DFT results

Formula; Space group; System; Functional; Result
V7Sn; I4/mmm; -; r2SCAN meta-GGA; density of states within about 0.4 eV of the Fermi energy 1.098 states/eV per atom
Mg3Si2; P4_32_12; (100) surface, 7.8 Å film; DFT-LDA; density of states within about 0.2 eV of the Fermi energy 0.236 states/eV per atom
HfZr2C3; I4/mmm; (110) surface, 9.3 Å film; HSE06 hybrid DFT; workfunction 4.05 eV
CdZnIn4O8; C2/m; -; r²SCAN+D4; "calculated width of the largest electronic gap close to EF 0.745 eV; calculated E_gap (HOMO-LUMO) 0.745 eV"